{"compound": "interstitial C near the interface between nitrided SiO2 and the (11-20) face of 4H-SiC", "system": "2.3 Å into the 4H-SiC from interface 2, bonded to 1 C + 1 N + 1 Si at charge +2, bonded to 4 Si at charge -1", "method": "TASK", "remark": "one site in one model; one charge is only metastable; the defect moves or rebonds away from this site; its depth differs with its charge; the same calculation in HSE06 missed its lab check", "E(+2/+1) − EV in terms of the 4H-SiC valence band edge [eV]": -0.98}